DFT results

AgBSe2, neutral Va_Ag in a sheet, simulation box of 32 atoms by HSE => calculated widest gap near the Fermi level 2.234 eV, calculated gap between filled and empty levels 0.000 eV
ordered Sr0.5Ca0.5Y2S4 (R3m), neutral Va_Y (4-fold site), simulation box of 28 atoms by B1WC (remark: doubtful: the cells may differ in a second way, such as a distortion that only some of them made, so their differences needn't come from the stated change) => calculated widest gap near the Fermi level 1.693 eV, calculated gap between filled and empty levels 1.553 eV, net spin moment of the cell 1 μB, largest spin moment on one atom 0.334 μB
stannite Cu2ZnGeS4 (I-42m), Nb_Ge, 1 out of 5 by DD-r2SCANH => calculated widest gap near the Fermi level 1.470 eV, calculated gap between filled and empty levels 1.470 eV, net spin moment of the cell 1 μB, largest spin moment on one atom 0.657 μB; vs expt.: undoped Cu2ZnGeS4 (stannite, I-42m): band gap 2.25 eV (300 K, direct)
GdTaO4 (P2/c), C_O (3-fold site), 12.5% C-doped by LDA+U => calculated widest gap near the Fermi level 1.124 eV, calculated gap between filled and empty levels 0.115 eV
ScZn3InO6 (R3m) by SOGGA => calculated widest gap near the Fermi level 1.256 eV, calculated gap between filled and empty levels 1.256 eV
SiN2 (Pa-3), Ru substituting for Si, 6.25% Ru by HSE12 => calculated widest gap near the Fermi level 3.239 eV, calculated gap between filled and empty levels 2.266 eV, net spin moment of the cell 2 μB, largest spin moment on one atom 1.616 μB
M-type LuTaO4 (C2/c), Y_Lu, 1 out of 4 by DD-RSH-CAM => calculated widest gap near the Fermi level 6.934 eV, calculated gap between filled and empty levels 6.934 eV
B-Ta2O5 (C2/c) by evGW@r2SCAN => calculated widest gap near the Fermi level 5.243 eV, calculated gap between filled and empty levels 5.243 eV; vs expt.: Ta2O5 (phase not stated): band gap 4.0 eV
ordered Cd0.25Zn0.75Te (P-4m2), Sb_Te (next to 2 Cd and 2 Zn), 1 out of 16 by DFT-LDA => calculated widest gap near the Fermi level 0.914 eV, calculated gap between filled and empty levels 0.000 eV
PdSnS4 (P2/m) by HSE06+D3(BJ) => calculated widest gap near the Fermi level 0.621 eV, calculated gap between filled and empty levels 0.621 eV
CdHg2STe2 (Cm), Li_Cd, 1 out of 6 by HSE => calculated widest gap near the Fermi level 0.727 eV, calculated gap between filled and empty levels 0.000 eV
Li7AuN2 (Cmmm), O_N, 1 out of 12 by HSE => calculated widest gap near the Fermi level 0.367 eV, calculated gap between filled and empty levels 0.000 eV